compound & symmetry & method & formation energy [eV per atom] \\
\hline
K$_5$SnAs$_3$ & P2$_1$/c, No. 14 & r²SCAN+rVV10 & -0.59 \\
Nb$_2$RuPtSn$_2$ & I$\bar{4}$2d, No. 122 & r²SCAN & -0.53 \\
FrRb$_2$Au$_3$Sb$_2$ & R$\bar{3}$m, No. 166 & r²SCAN+rVV10 & -0.53 \\
MoRu & C2/m, No. 12 & r²SCAN & 0.06 \\
Pt$_3$CuSi$_5$ & C2/c, No. 15 & r²SCAN & -0.45 \\
TiTaMn2Ir2Al2 & P-4m2 & r²SCAN & -0.66 \\
Ca$_3$Rh$_2$Ga$_9$ & Immm, No. 71 & r²SCAN & -0.59 \\
Li4Ni3Fe3Sn2O16 & Cm & r²SCAN+U & -1.61 \\